Computed values

compound	symmetry	system	functional	remark	surface energy [J m⁻²]
ilmenite-type magnesium metasilicate	-	(11-23) facet	r2SCAN	-	1.3
Cl1 F1 Ge1	Pnma	(1 0 1) facet	r2SCAN+D4	-	0.2
Cs1 F9 Na1 O2 Y3	Amm2	(1 0 0) facet	r2SCAN+rVV10	may be polar	0.6
Cd4InGaAs2S4	Cm	(110) surface	r2SCAN+rVV10	-	0.6
Cs6 Ga1 Sb4 Tl1	P21/m	(1 0 -1) facet	r2SCAN	-	0.1
Pb4Zr3TiO12 (PZT 75/25)	Cm	(1 1 -1) facet	r2SCAN	-	1.0
hexagonal vanadium disilicide	-	(21-31) facet	r2SCAN	-	2.2
Hf1 N1 Nb1 O3	P21	(1 1 0) facet	r2SCAN	-	1.6